First-principles data

Sc2SeTe2 in P-6m2 by PBEsol (remark: doubtful: it includes the strain energy of another functional's geometry) => formation energy -1.16 eV per atom
HfTiS4 in Pc by PET-OMat-S (machine-learned potential) => formation energy -1.25 eV per atom
GeNi2Si in Pmc2_1 by PBE => formation energy -0.38 eV per atom
NTi by WC (remark: doubtful: it includes the strain energy of another functional's geometry) => formation energy -2.17 eV per atom; vs lab value: formation enthalpy = -332.2 kJ/mol, or -1.722 eV/atom (rock-salt, 298 K)